First-principles data

rutile SnO2 (P42/mnm), Ni on Sn's site, charge -1, spin 3/2, about D2h symmetry, nucleus: Ni with 6 O at 2.00 to 2.03 Å, part of the defect and with the most spin / DD-PBE0 on HSE06 geometries (remark: not checked against measurements; the ground state is unsure) / quadrupole coupling eQVzz/h of ⁶¹Ni: -67.1 MHz